Relaxed structures from a DFT study of an N vacancy near the interface of Si3N4 on GaN(1-100)

They can include metastable forms and reference structures, such as a clean host or a free molecule. Learned potentials proposed many of the starting structures, and made any amorphous part.

A periodic cell (Ga80H18N149Si50, charge +1), relaxed in HSE06:
297
Lattice="12.7344 0 0 0 10.3688 0 -0.7444 -0.0573 24.4299" pbc="T T T"
Ga 4.981 2.557 0.163
Ga 7.857 2.598 0.437
Ga 10.937 2.438 0.522
N 4.564 4.458 0.485
N 1.422 9.618 0.628
Ga 1.438 2.523 0.739
N 10.829 4.453 0.748
N 1.298 4.555 0.714
N 7.695 4.607 0.692
N 10.836 9.683 0.699
N 4.695 9.76 0.849
Ga 1.274 7.685 0.923
Ga 10.83 7.719 0.932
Ga 4.534 7.785 0.932
Ga 7.711 7.718 0.954
N 7.751 9.659 0.972
N 9.341 1.942 1.546
N 6.237 2.007 1.527
Ga 12.518 10.319 1.54
N 12.521 1.905 1.57
Ga 2.946 5.13 1.582
Ga 2.987 0.003 1.691
Ga 9.344 0 1.739
Ga 6.118 5.15 1.685
Ga 9.282 5.14 1.74
Ga 12.434 5.137 1.702
Ga 6.207 0.064 1.787
N 2.914 7.08 1.751
N 6.088 7.082 1.823
N 12.413 7.095 1.849
N 9.273 7.077 1.874
Ga 2.924 2.494 3.4
Ga 6.143 2.579 3.433
N 2.953 4.468 3.416
N 12.506 9.704 3.428
Ga 12.483 2.531 3.459
Ga 9.315 2.554 3.452
N 6.112 4.512 3.492
N 9.29 4.492 3.542
N 12.472 4.48 3.514
N 2.953 9.681 3.492
Ga 2.923 7.714 3.579
Ga 6.114 7.747 3.619
Ga 9.296 7.746 3.65
Ga 12.463 7.744 3.628
N 6.146 9.716 3.571
N 9.335 9.71 3.55
N 4.537 1.923 4.35
N 1.347 1.911 4.394
N 7.72 1.931 4.386
N 10.902 1.915 4.396
Ga 1.352 5.117 4.408
Ga 4.516 5.132 4.424
Ga 1.344 10.328 4.404
Ga 4.536 10.339 4.443
Ga 10.939 10.335 4.433
Ga 10.891 5.134 4.47
Ga 7.702 5.15 4.463
N 1.34 7.077 4.48
N 4.51 7.09 4.486
N 7.694 7.101 4.521
N 10.885 7.089 4.532
Ga 7.741 10.349 4.469
Ga 4.54 2.56 6.241
N 1.355 9.684 6.236
Ga 1.361 2.549 6.255
Ga 10.912 2.544 6.269
Ga 7.724 2.559 6.261
N 1.365 4.5 6.252
N 4.534 4.508 6.257
N 7.706 4.506 6.283
N 10.896 4.494 6.296
Ga 1.348 7.724 6.31
Ga 4.526 7.74 6.318
Ga 7.705 7.741 6.344
N 4.528 9.699 6.261
N 7.734 9.697 6.276
N 10.934 9.688 6.263
Ga 10.891 7.729 6.35
N 2.956 1.921 7.177
N 6.127 1.933 7.185
N 9.318 1.915 7.186
N 12.513 1.907 7.193
Ga 2.95 5.144 7.205
Ga 6.12 5.15 7.219
Ga 9.295 5.132 7.229
Ga 12.503 5.125 7.201
N 2.938 7.097 7.219
N 6.11 7.104 7.239
N 9.29 7.086 7.244
N 12.494 7.08 7.22
Ga -0.213 10.32 7.198
Ga 2.934 10.334 7.18
Ga 6.131 10.346 7.164
Ga 9.335 10.328 7.175
Ga 9.329 2.544 9.05
Ga 2.969 2.574 9.033
N -0.221 4.478 9.032
N 2.972 4.522 9.046
Ga -0.254 7.715 9.049
Ga 2.941 7.746 9.049
N -0.195 9.672 9.027
N 2.948 9.702 9.007
N 6.138 9.717 8.97
N 9.332 9.672 8.98
Ga -0.207 2.526 9.057
Ga 6.145 2.584 9.057
N 6.132 4.527 9.053
N 9.282 4.492 9.062
Ga 9.273 7.717 9.081
Ga 6.119 7.76 9.076
Ga 4.555 0.024 9.87
N 10.88 7.04 9.94
N 1.341 7.085 9.947
Ga 7.743 10.343 9.87
Ga 10.922 10.281 9.911
N 1.407 1.901 9.99
N 7.743 1.938 9.987
N 10.932 1.869 9.968
N 4.541 1.984 10.001
Ga 1.367 5.125 9.963
Ga 7.697 5.147 10.043
Ga 10.9 5.087 9.952
Ga 4.565 5.168 10.013
N 4.522 7.12 9.981
N 7.681 7.098 10.035
Ga 1.386 10.314 9.994
N 7.752 9.679 11.635
N 4.607 9.774 11.64
N 10.94 9.582 11.688
Ga 1.453 2.519 11.838
Ga 10.967 2.454 11.829
N 10.896 4.396 11.754
N 1.4 4.464 11.784
Ga 10.828 7.639 11.767
Ga 1.29 7.73 11.755
Ga 4.479 7.818 11.785
Ga 7.789 2.59 11.855
Ga 4.558 2.666 11.87
N 7.652 4.542 11.904
N 4.603 4.612 11.877
Ga 7.647 7.757 11.896
N 1.427 9.688 11.854
Ga 6.22 0.041 12.541
N 6.165 1.962 12.642
N -0.304 6.96 12.64
Ga 9.353 10.143 12.616
Ga -0.241 4.96 12.71
N 2.848 7.097 12.705
Ga -0.235 10.243 12.748
N 9.374 1.735 12.786
N -0.101 1.85 12.754
Ga 9.326 4.956 12.789
Ga 2.938 5.163 12.761
N 9.265 6.938 12.764
Ga 3.132 10.33 12.766
N 5.996 7.367 12.932
N 3.029 1.926 12.981
Ga 6.114 5.297 13.038
H 6.158 2.138 13.646
N 3.844 9.161 14.135
H 11.959 9.866 14.136
Si 2.67 7.979 14.229
N 8.962 9.196 14.2
Si -0.298 7.424 14.306
Si 5.456 8.551 14.349
N 9.308 3.884 14.374
N -0.302 4.05 14.356
N 3.171 4.349 14.412
Si 9.277 7.54 14.441
N 6.372 9.967 14.367
Si 9.582 2.193 14.505
Si -0.106 2.387 14.46
Si 2.91 2.667 14.649
N 1.059 8.453 14.62
N 6.018 5 14.989
N 10.879 7.506 14.964
N 11.167 1.778 15.119
Si 7.879 10.04 15.179
N 1.401 2.153 15.4
N 0.285 6.3 15.441
H 11.172 0.851 15.524
Si 4.475 4.43 15.524
N 8.426 6.318 15.489
N 8.588 1.228 15.622
N 2.877 7.155 15.696
N 4.265 2.663 15.812
N 5.58 7.578 15.752
Si 9.188 4.684 15.859
Si -0.357 4.83 15.855
H 10.935 7.268 15.946
Si 6.763 6.306 16.023
Si 1.277 7.46 16.104
H 7.338 3.52 16.462
N 10.784 4.855 16.526
N 7.7 9.04 16.538
Si 4.2 7.125 16.689
H 6.728 8.783 16.673
N 2.231 0.118 16.904
N 8.264 3.558 16.885
N 4.267 5.382 16.986
Si 1.623 1.764 17.139
H 1.58 4.882 17.126
N 0.645 4.509 17.243
Si 8.664 1.881 17.286
Si 4.424 2.252 17.472
N 0.814 8.034 17.59
H 9.923 9.771 17.575
N 6.622 6.261 17.888
Si 8.546 9.462 17.934
Si 1.045 9.736 17.869
N 4.79 0.612 18.027
N 12.052 9.95 17.964
Si 10.889 5.335 18.137
N 3.848 8.114 18.079
Si 3.436 9.86 18.099
N 2.851 2.525 18.153
N 5.624 3.302 18.237
Si 5.38 5.103 18.241
N 7.755 0.664 18.289
N 0.247 1.999 18.278
N 10.106 2.113 18.284
N 10.943 7.027 18.34
Si 12.105 8.219 18.497
Si 11.506 1.055 18.71
Si 0.382 3.698 18.726
H 2.337 6.2 18.882
Si 6.227 0.276 18.996
N 9.355 5.129 18.985
N 8.479 8.071 18.952
N 2.104 9.882 19.249
N 11.592 4.206 19.259
Si 6.874 7.508 19.256
Si 9.98 3.515 19.412
Si 9.555 6.837 19.391
Si 3.426 7.021 19.407
N 6.061 9.008 19.389
N 4.778 5.873 19.697
Si 5.81 2.784 19.897
Si 2.77 2.895 19.868
N 1.575 4.171 19.927
H 7.532 4.352 19.881
N -0.12 8.403 20.109
H 5.336 8.93 20.094
N 11.066 0.486 20.375
N 6.047 1.181 20.482
N 4.33 3.284 20.51
Si 1.503 8.978 20.539
N 6.983 3.844 20.578
N 2.833 7.865 20.811
N 9.488 2.838 20.949
N 2.149 1.831 21.037
H -0.58 3.264 20.99
N 9.984 6.886 21.015
N 6.897 7.224 20.991
Si 4.79 4.824 21.092
H 10.695 6.181 21.22
Si 11.888 9.539 21.185
H 7.067 6.27 21.271
H 2.818 1.162 21.388
Si 1.758 4.996 21.459
Si 10.644 1.711 21.583
N -0.594 2.506 21.667
N 0.702 9.847 21.839
Si 8.049 3.239 21.864
N 3.363 5.279 21.854
Si 5.949 0.988 22.24
Si 1.024 2.327 22.216
N 1.165 6.399 22.361
Si 9.796 7.828 22.387
Si 6.953 8.256 22.428
H 11.593 3.899 22.486
Si 2.633 7.441 22.482
N 10.985 9.067 22.538
N 8.522 9.028 22.65
N 1.262 3.939 22.682
N 5.58 4.842 22.683
N 5.76 9.586 22.662
N 7.143 2.1 22.892
N 8.456 4.601 22.859
N 11.471 4.845 22.873
N 2.703 9.183 23.101
N 4.465 1.256 23.195
N 10.139 1.316 23.215
Si 0.345 5.2 23.431
Si 4.082 5.332 23.406
Si 9.833 10.015 23.393
Si 1.255 10.09 23.414
Si 7.002 5.333 23.515
Si 4.194 9.931 23.506
Si 9.965 5.158 23.577
N 6.896 7.027 23.64
N 1.207 1.424 23.668
N 9.9 6.819 23.733
N 3.75 6.949 23.688
H 0.021 6.785 24.102
H 6.96 9.854 24.416

A periodic cell (Ga80H18N149Si50, net moment 1 μB), relaxed in HSE06:
297
Lattice="12.7344 0 0 0 10.3688 0 -0.7444 -0.0573 24.4299" pbc="T T T"
Ga 4.786 2.356 0.317
Ga 7.814 2.582 0.433
Ga 10.932 2.438 0.529
N 4.536 4.399 0.51
N 1.451 9.634 0.64
N 10.823 4.456 0.746
N 1.27 4.624 0.697
N 7.687 4.591 0.688
N 10.854 9.684 0.697
N 4.81 9.636 0.815
Ga 1.481 2.558 0.857
Ga 1.287 7.705 0.913
Ga 4.561 7.721 0.926
Ga 10.837 7.723 0.934
Ga 7.715 7.693 0.953
N 7.793 9.631 0.969
N 9.33 1.942 1.542
N 6.264 1.969 1.548
Ga 12.547 10.333 1.533
Ga 3.129 0.031 1.618
N 12.492 1.91 1.578
Ga 2.931 5.133 1.579
Ga 9.365 0.003 1.736
Ga 6.096 5.097 1.676
Ga 9.272 5.13 1.734
Ga 12.427 5.159 1.7
N 2.919 7.085 1.749
Ga 6.247 0.031 1.782
N 6.109 7.032 1.832
N 12.418 7.114 1.849
N 9.282 7.066 1.875
Ga 2.854 2.559 3.325
Ga 6.127 2.562 3.431
Ga 9.303 2.551 3.444
N 2.947 4.53 3.442
N 12.509 9.717 3.429
Ga 12.474 2.539 3.452
N 6.106 4.498 3.501
N 9.285 4.491 3.543
N 12.467 4.494 3.515
N 2.966 9.704 3.453
Ga 2.927 7.736 3.561
Ga 6.117 7.742 3.611
Ga 9.298 7.746 3.645
Ga 12.464 7.762 3.623
N 6.151 9.71 3.576
N 9.341 9.71 3.553
N 4.493 1.944 4.321
Ga 4.527 -0.009 4.419
N 1.329 1.923 4.404
N 7.713 1.929 4.396
N 10.89 1.924 4.402
Ga 1.348 5.145 4.407
Ga 4.512 5.149 4.421
Ga 1.361 10.346 4.377
Ga 10.944 10.345 4.428
Ga 7.695 5.147 4.454
Ga 10.888 5.14 4.463
N 1.341 7.104 4.48
N 4.512 7.107 4.487
N 7.698 7.1 4.524
N 10.887 7.096 4.533
Ga 7.744 10.349 4.466
Ga 1.355 2.561 6.245
Ga 4.524 2.57 6.21
N 1.36 9.7 6.226
Ga 7.719 2.565 6.257
Ga 10.907 2.553 6.264
N 1.359 4.515 6.256
N 4.532 4.52 6.261
N 7.704 4.513 6.286
N 10.892 4.503 6.298
Ga 1.349 7.743 6.303
Ga 7.704 7.746 6.339
Ga 10.891 7.738 6.345
Ga 4.525 7.757 6.308
N 4.526 9.717 6.252
N 7.734 9.702 6.28
N 10.935 9.697 6.265
Ga 6.127 -0.012 7.154
N 2.951 1.936 7.176
N 6.114 1.944 7.178
N 9.313 1.923 7.191
N 12.507 1.919 7.197
Ga 9.292 5.14 7.224
Ga 12.5 5.136 7.197
Ga 2.947 5.156 7.198
Ga 6.116 5.157 7.214
N 2.938 7.111 7.219
N 6.108 7.114 7.239
N 9.29 7.094 7.246
N 12.495 7.092 7.22
Ga -0.209 10.333 7.187
Ga 2.934 10.349 7.17
Ga 9.334 10.337 7.171
Ga 2.967 2.585 9.025
Ga 6.138 2.592 9.046
Ga 9.326 2.552 9.046
N -0.224 4.488 9.034
N 2.97 4.534 9.047
Ga -0.254 7.726 9.045
Ga 2.94 7.756 9.043
N -0.194 9.683 9.024
N 2.947 9.714 9.004
N 6.136 9.727 8.966
N 9.331 9.681 8.982
Ga -0.21 2.536 9.053
N 6.13 4.536 9.054
N 9.28 4.501 9.064
Ga 9.273 7.725 9.078
Ga 6.117 7.769 9.07
Ga 4.553 0.033 9.866
Ga 7.74 -0.017 9.866
N 10.879 7.05 9.943
N 1.34 7.095 9.948
Ga 10.922 10.29 9.906
N 1.405 1.911 9.991
N 7.738 1.947 9.985
N 10.929 1.878 9.971
N 4.538 1.993 10.001
Ga 1.366 5.134 9.961
Ga 10.898 5.096 9.95
Ga 4.562 5.177 10.01
Ga 7.694 5.155 10.04
N 4.52 7.13 9.982
N 7.679 7.107 10.036
Ga 1.386 10.324 9.989
N 7.749 9.687 11.633
N 4.606 9.782 11.639
N 10.94 9.59 11.687
Ga 1.451 2.527 11.836
Ga 10.965 2.462 11.827
N 10.895 4.404 11.756
N 1.398 4.472 11.785
Ga 10.828 7.646 11.767
Ga 1.289 7.737 11.755
Ga 4.477 7.825 11.784
Ga 7.785 2.597 11.85
Ga 4.556 2.673 11.866
N 7.65 4.549 11.905
N 4.6 4.62 11.878
Ga 7.645 7.764 11.894
N 1.426 9.695 11.853
Ga 6.217 0.047 12.541
N 6.163 1.968 12.641
N -0.305 6.968 12.645
Ga 9.351 10.15 12.613
Ga -0.242 4.967 12.711
N 2.847 7.104 12.709
Ga -0.237 10.251 12.745
N 9.372 1.742 12.785
N -0.102 1.857 12.755
Ga 9.323 4.961 12.789
Ga 2.937 5.169 12.763
N 9.264 6.944 12.765
Ga 3.131 10.336 12.765
N 5.995 7.373 12.933
N 3.027 1.932 12.981
Ga 6.111 5.302 13.039
H 6.156 2.147 13.645
N 3.843 9.167 14.136
H 11.962 9.871 14.135
Si 2.669 7.985 14.234
N 8.962 9.2 14.197
Si -0.298 7.43 14.312
N 9.308 3.889 14.374
N -0.298 4.054 14.358
N 3.169 4.352 14.415
Si 9.275 7.544 14.442
Si 5.455 8.555 14.352
N 6.371 9.971 14.367
Si 9.58 2.198 14.505
Si -0.104 2.391 14.462
N 1.058 8.458 14.627
Si 2.908 2.67 14.652
N 6.015 5.002 14.989
N 10.877 7.513 14.968
N 11.166 1.783 15.117
Si 7.879 10.043 15.178
N 1.401 2.149 15.402
N 0.285 6.305 15.446
H 11.172 0.861 15.532
Si 4.473 4.431 15.529
N 8.424 6.32 15.489
N 8.588 1.231 15.621
N 2.878 7.16 15.698
N 4.26 2.665 15.817
N 5.577 7.58 15.754
Si 9.189 4.687 15.861
Si -0.355 4.833 15.857
Si 6.76 6.307 16.026
H 10.934 7.276 15.95
Si 1.278 7.464 16.111
H 7.337 3.523 16.48
N 10.784 4.86 16.525
N 7.703 9.039 16.534
Si 4.199 7.126 16.697
H 6.73 8.787 16.674
N 2.232 0.111 16.91
N 8.27 3.558 16.887
N 4.266 5.383 16.989
Si 1.626 1.756 17.146
H 1.58 4.878 17.128
N 0.645 4.502 17.241
Si 8.669 1.879 17.289
Si 4.423 2.249 17.479
N 0.823 8.03 17.602
H 9.928 9.769 17.562
N 6.621 6.257 17.885
Si 8.552 9.459 17.931
Si 1.052 9.732 17.886
N 4.797 0.607 18.022
N 12.057 9.943 17.972
Si 10.892 5.333 18.14
N 3.849 8.11 18.086
Si 3.442 9.857 18.107
N 2.85 2.514 18.163
N 5.63 3.299 18.229
Si 5.378 5.099 18.248
N 7.76 0.659 18.285
N 0.248 1.992 18.279
N 10.11 2.109 18.283
N 10.956 7.024 18.348
Si 12.118 8.215 18.516
Si 11.508 1.047 18.72
Si 0.384 3.69 18.727
H 2.339 6.201 18.894
N 8.49 8.065 18.941
Si 6.231 0.271 19
N 9.359 5.129 18.986
N 11.593 4.2 19.253
Si 6.886 7.501 19.255
N 2.115 9.885 19.259
Si 9.983 3.512 19.418
Si 9.564 6.836 19.399
Si 3.429 7.018 19.423
N 6.07 9 19.385
N 4.778 5.866 19.705
Si 5.819 2.775 19.893
Si 2.767 2.885 19.887
N 1.571 4.163 19.92
H 7.541 4.345 19.882
N -0.1 8.41 20.122
H 5.373 8.927 20.121
N 11.067 0.479 20.378
N 6.05 1.173 20.479
N 4.338 3.271 20.494
N 6.992 3.831 20.573
Si 1.523 8.991 20.564
N 2.846 7.862 20.827
N 9.491 2.834 20.948
H -0.574 3.266 20.994
N 10 6.887 21.017
N 6.923 7.207 20.981
N 2.174 1.848 21.095
Si 4.78 4.807 21.099
H 10.701 6.173 21.229
Si 11.905 9.544 21.198
H 7.068 6.248 21.259
H 2.905 1.294 21.524
Si 1.74 4.989 21.458
Si 10.647 1.709 21.587
N -0.59 2.497 21.657
Si 8.048 3.228 21.869
N 3.346 5.222 21.853
N 0.715 9.866 21.853
Si 5.944 0.973 22.249
Si 1.013 2.336 22.256
N 1.151 6.405 22.341
Si 9.811 7.827 22.391
Si 6.973 8.239 22.423
H 11.578 3.911 22.479
Si 2.62 7.433 22.501
N 10.998 9.065 22.542
N 8.537 9.02 22.644
N 5.781 9.555 22.628
N 1.227 3.956 22.685
N 5.569 4.828 22.679
N 7.143 2.086 22.887
N 8.448 4.597 22.855
N 11.45 4.86 22.851
N 2.704 9.165 23.113
N 4.472 1.204 23.214
N 10.137 1.313 23.211
Si 0.322 5.22 23.428
Si 4.052 5.255 23.419
Si 9.844 10.013 23.396
Si 1.269 10.113 23.437
Si 6.986 5.317 23.513
Si 4.23 9.872 23.495
Si 9.952 5.158 23.577
N 6.899 7.013 23.633
N 1.184 1.449 23.71
N 9.899 6.819 23.736
N 3.722 6.881 23.689
H 0.018 6.869 24.064
H 6.989 9.829 24.415

A periodic cell (Ga80H18N149Si50, charge -1), relaxed in HSE06:
297
Lattice="12.7344 0 0 0 10.3688 0 -0.7444 -0.0573 24.4299" pbc="T T T"
Ga 4.655 2.135 0.438
Ga 7.781 2.564 0.431
Ga 10.922 2.438 0.534
N 4.508 4.366 0.539
N 1.465 9.646 0.645
N 10.814 4.458 0.746
N 7.677 4.574 0.687
N 1.245 4.665 0.689
N 10.866 9.683 0.694
N 4.91 9.533 0.777
Ga 1.488 2.579 0.942
Ga 1.299 7.723 0.909
Ga 4.577 7.671 0.919
Ga 7.712 7.67 0.95
Ga 10.838 7.726 0.934
N 7.832 9.604 0.963
Ga 3.261 0.104 1.544
N 9.321 1.94 1.54
Ga 12.567 10.345 1.524
N 6.294 1.935 1.559
N 12.456 1.914 1.587
Ga 2.92 5.13 1.577
Ga 9.381 0.004 1.733
Ga 6.069 5.054 1.667
Ga 9.26 5.121 1.73
Ga 12.42 5.176 1.699
N 2.92 7.085 1.746
Ga 6.282 -0.002 1.77
N 6.122 6.991 1.839
N 12.42 7.129 1.848
N 9.286 7.056 1.874
Ga 2.769 2.614 3.269
Ga 6.11 2.546 3.42
Ga 9.287 2.549 3.437
N 2.976 9.736 3.408
N 12.508 9.73 3.429
Ga 12.457 2.545 3.451
N 6.097 4.486 3.509
N 9.277 4.49 3.545
N 12.459 4.507 3.518
N 2.934 4.576 3.465
Ga 2.929 7.765 3.537
Ga 6.114 7.736 3.601
Ga 9.295 7.746 3.638
Ga 12.463 7.779 3.618
N 6.154 9.703 3.576
N 9.342 9.711 3.554
N 4.458 1.96 4.298
Ga 1.374 -0.002 4.35
Ga 4.518 0.01 4.393
N 1.299 1.937 4.426
N 7.703 1.928 4.403
N 10.872 1.932 4.409
Ga 7.683 5.145 4.445
Ga 1.341 5.172 4.406
Ga 4.503 5.161 4.415
Ga 10.946 10.354 4.422
Ga 10.88 5.146 4.458
N 1.34 7.131 4.478
N 4.508 7.122 4.483
N 7.697 7.098 4.525
N 10.885 7.103 4.534
Ga 7.741 10.35 4.46
Ga 1.342 2.573 6.244
Ga 4.507 2.579 6.181
N 1.36 9.715 6.217
N 4.521 9.731 6.241
Ga 7.709 2.57 6.251
Ga 10.897 2.561 6.261
N 1.349 4.531 6.261
N 4.525 4.53 6.263
N 7.697 4.519 6.288
N 10.884 4.512 6.301
Ga 10.887 7.747 6.339
Ga 1.347 7.76 6.294
Ga 4.52 7.771 6.296
Ga 7.699 7.751 6.332
N 7.731 9.707 6.282
N 10.931 9.706 6.267
Ga 6.119 -0.002 7.142
Ga 2.93 -0.006 7.158
N 2.943 1.949 7.176
N 9.304 1.93 7.195
N 12.495 1.929 7.207
N 6.1 1.953 7.171
Ga 9.284 5.147 7.219
Ga 12.494 5.147 7.195
Ga 2.941 5.167 7.192
Ga 6.107 5.164 7.207
N 2.934 7.123 7.217
N 6.101 7.122 7.237
N 9.285 7.102 7.247
N 12.491 7.104 7.22
Ga -0.209 10.345 7.177
Ga 9.33 10.344 7.166
Ga 2.962 2.594 9.017
Ga 6.129 2.599 9.034
Ga 9.318 2.56 9.043
N -0.231 4.498 9.038
N 2.964 4.544 9.047
Ga -0.258 7.735 9.04
Ga 2.935 7.766 9.036
N -0.198 9.692 9.022
N 2.943 9.724 9
N 6.129 9.736 8.962
N 9.326 9.688 8.982
Ga -0.218 2.545 9.052
N 6.123 4.544 9.054
N 9.274 4.509 9.066
Ga 9.268 7.733 9.074
Ga 6.111 7.777 9.063
Ga 4.547 0.041 9.861
Ga 7.733 -0.01 9.86
Ga 10.892 5.104 9.949
N 1.336 7.104 9.949
N 10.875 7.058 9.943
Ga 10.918 10.298 9.901
N 1.4 1.92 9.991
N 10.921 1.885 9.974
N 4.531 2.001 10
N 7.729 1.954 9.983
Ga 1.361 5.142 9.958
Ga 4.556 5.184 10.006
Ga 7.687 5.161 10.036
N 4.515 7.138 9.982
N 7.673 7.114 10.035
Ga 1.382 10.333 9.983
N 7.743 9.693 11.63
N 4.601 9.788 11.636
N 10.936 9.596 11.685
Ga 1.447 2.533 11.833
Ga 10.96 2.468 11.826
Ga 7.777 2.602 11.845
N 10.89 4.411 11.758
N 1.394 4.479 11.786
Ga 1.286 7.743 11.753
Ga 10.825 7.652 11.765
Ga 4.472 7.831 11.781
Ga 4.55 2.678 11.862
N 4.595 4.626 11.877
N 7.644 4.555 11.904
Ga 7.64 7.769 11.89
N 1.422 9.701 11.852
Ga 6.211 0.052 12.539
N 6.157 1.973 12.641
N -0.309 6.974 12.647
Ga 9.345 10.155 12.609
Ga -0.246 4.971 12.712
N 2.842 7.108 12.71
Ga -0.241 10.256 12.741
Ga 3.126 -0.029 12.763
N 9.366 1.746 12.783
N -0.107 1.862 12.754
Ga 9.318 4.965 12.788
Ga 2.933 5.172 12.765
N 9.26 6.947 12.765
N 5.99 7.377 12.932
N 3.023 1.936 12.981
Ga 6.105 5.305 13.038
H 6.15 2.153 13.645
N 3.839 9.17 14.135
H 11.963 9.874 14.132
Si 2.666 7.988 14.236
N 8.959 9.203 14.192
Si -0.301 7.433 14.315
N 9.304 3.891 14.373
N -0.298 4.057 14.358
N 3.165 4.352 14.416
Si 9.27 7.546 14.442
Si 5.45 8.556 14.352
N 6.368 9.972 14.366
Si 9.575 2.2 14.502
Si -0.106 2.393 14.462
N 1.055 8.461 14.631
Si 2.903 2.67 14.654
N 6.009 5.002 14.987
N 10.873 7.516 14.97
N 11.162 1.786 15.114
Si 7.877 10.044 15.175
N 1.398 2.144 15.403
N 0.281 6.308 15.448
H 11.168 0.867 15.537
Si 4.468 4.429 15.532
N 8.418 6.319 15.487
N 8.586 1.231 15.617
N 2.876 7.161 15.699
N 4.253 2.664 15.819
N 5.572 7.579 15.753
Si 9.186 4.686 15.862
Si -0.357 4.834 15.859
Si 6.754 6.305 16.028
H 10.929 7.279 15.952
Si 1.277 7.465 16.116
H 7.333 3.524 16.496
N 10.782 4.862 16.522
N 7.703 9.035 16.527
Si 4.195 7.123 16.703
H 6.73 8.788 16.672
N 2.231 0.103 16.914
N 8.273 3.554 16.887
N 4.263 5.38 16.991
H 1.577 4.873 17.13
Si 1.625 1.747 17.151
N 0.642 4.496 17.238
Si 8.671 1.875 17.29
Si 4.42 2.244 17.483
H 9.93 9.765 17.547
N 0.827 8.025 17.608
N 6.615 6.25 17.882
Si 8.556 9.454 17.924
Si 1.056 9.727 17.899
N 4.801 0.599 18.014
N 12.06 9.935 17.975
Si 10.891 5.329 18.14
N 3.848 8.104 18.091
Si 3.445 9.851 18.113
N 2.847 2.502 18.169
N 5.632 3.294 18.221
N 7.762 0.652 18.277
N 0.246 1.984 18.278
N 10.112 2.103 18.28
Si 5.372 5.092 18.255
N 10.963 7.019 18.35
Si 12.124 8.209 18.528
Si 11.508 1.038 18.726
Si 0.384 3.683 18.728
H 2.341 6.198 18.897
N 8.498 8.057 18.928
Si 6.234 0.263 18.999
N 9.359 5.127 18.984
N 11.591 4.194 19.246
Si 6.894 7.493 19.251
N 2.123 9.883 19.267
Si 9.981 3.507 19.42
Si 9.57 6.833 19.404
Si 3.43 7.011 19.436
N 6.076 8.99 19.381
N 4.773 5.852 19.713
Si 5.825 2.764 19.89
Si 2.762 2.876 19.904
N 1.567 4.156 19.915
H 7.543 4.339 19.884
N -0.088 8.413 20.128
H 5.414 8.925 20.15
N 11.065 0.47 20.377
N 6.057 1.162 20.47
N 4.343 3.254 20.479
N 6.993 3.82 20.57
Si 1.536 8.995 20.583
N 2.851 7.853 20.837
N 9.486 2.828 20.943
H -0.578 3.271 20.992
N 10.014 6.884 21.017
N 6.945 7.185 20.969
N 2.18 1.861 21.134
Si 4.77 4.786 21.111
H 7.078 6.224 21.244
H 10.706 6.163 21.236
Si 11.916 9.545 21.207
Si 1.724 4.981 21.462
H 2.932 1.358 21.598
Si 10.644 1.705 21.586
N -0.596 2.493 21.642
Si 8.042 3.214 21.873
N 3.33 5.162 21.86
N 0.724 9.875 21.861
Si 5.941 0.952 22.25
Si 0.994 2.342 22.284
N 1.141 6.407 22.329
Si 9.823 7.822 22.393
Si 6.989 8.219 22.416
H 11.565 3.921 22.469
Si 2.607 7.428 22.518
N 11.008 9.061 22.543
N 8.548 9.009 22.635
N 5.799 9.52 22.587
N 1.191 3.965 22.687
N 5.556 4.806 22.685
N 11.431 4.87 22.835
N 7.143 2.068 22.88
N 8.438 4.589 22.852
N 2.702 9.152 23.12
N 4.483 1.154 23.213
N 10.132 1.309 23.205
Si 0.301 5.234 23.429
Si 4.022 5.194 23.438
Si 9.849 10.008 23.396
Si 6.971 5.298 23.514
Si 4.261 9.82 23.481
Si 1.272 10.129 23.456
Si 9.939 5.154 23.578
N 6.902 6.995 23.625
N 1.137 1.463 23.735
N 3.702 6.831 23.683
N 9.897 6.817 23.738
H 0.016 6.915 24.048
H 7.017 9.804 24.411
